DFT results

Within DFT-HSE06, NaCdInBr4 (Pnma) is found to have a calculated minimum direct energy gap of 3.17 eV and a calculated SOC-corrected band gap of 3.10 eV.

Within DFT-HSE06, NaCuHgHfO4 (Pbcm, No. 57) is found to have a calculated minimum direct energy gap of 3.25 eV, a mass per unit volume of 7.26 g/cm^3 and an energy relative to the most stable decomposition products of 43 meV per atom.